Calculated properties

According to DFT-HSE06, an O vacancy with added 2 F near the interface of amorphous SiO2 on amorphous InGaZnO4 (0.8 Å into the amorphous InGaZnO4 from interface 1) (remark: one site in one model; a lower structure may be missing; not checked against measurements) has a passivation reaction energy referenced to F2 molecules, with the Fermi level at mid-gap of amorphous InGaZnO4 (negative = exothermic) of -5.03 eV and an energy of the passivation reaction with 2 HF that releases H2 (negative = exothermic), E_F at midgap of amorphous InGaZnO4 of 0.78 eV.
At the HISS level, N on O's site with added F near the interface of amorphous Al2O3 on amorphous InGaZnO4 (2.5 Å into the amorphous InGaZnO4 from interface 1) (remark: one site in one model; includes a wider rearrangement of the stack; its depth differs with its charge; not checked against measurements) shows a passivation reaction energy referenced to F2 molecules, with the Fermi level at mid-gap of amorphous InGaZnO4 (negative = exothermic) of -2.38 eV and a reaction energy of passivation by HF with release of 1/2 H2, Fermi level at midgap of amorphous InGaZnO4 (negative = exothermic) of 0.66 eV.